{"formula": "O1-cobalt dioxide", "xc": "LDA (VWN)", "remark": "doubtful: the pseudopotential, basis or grid may have caused an error", "magnetic moment [μB per atom]": 0.26}
{"formula": "(100) orthorhombic Na2PdAs2 surface", "sg": "Cmcm", "case": "film 6.0 angstroms in thickness", "xc": "GGA-PBE", "electron affinity [eV]": 2.17}
{"formula": "(110) cubic trichromium silicide surface", "sg": "Fm-3m", "case": "film 6.0 angstroms in thickness", "xc": "r²SCAN", "remark": "doubtful", "density of states within about 0.2 eV of the Fermi level [states/eV per atom]": 0.642, "spin polarisation near the Fermi level [%]": 24.38, "largest spin moment on one atom [μB]": 2.728}
{"formula": "(010) orthorhombic NbW surface", "sg": "Cmmm", "case": "film 11.3 angstroms in thickness", "xc": "PET-MAD-S 1.6 (machine-learned potential)", "surface energy [J/m²]": 2.80}
{"formula": "HAlO2", "case": "neutral O monovacancy (3-fold site) in a sheet, 32-atom host supercell", "xc": "HSE", "remark": "doubtful", "ionization energy [eV]": 7.16}
{"formula": "Nb2CAs MAX phase", "xc": "rVV10", "density of states within about 0.4 eV of the Fermi level [states/eV per atom]": 0.361}
{"formula": "InGaSe2", "sg": "P63mc", "xc": "PET-MAD-S 1.6+D3(BJ) (machine-learned potential)", "volume [Å³ per atom]": 26.9}
{"formula": "PbZnO2", "sg": "P4mm", "case": "sheet, 1 layer", "xc": "rVV10", "calculated band gap [eV]": 1.55}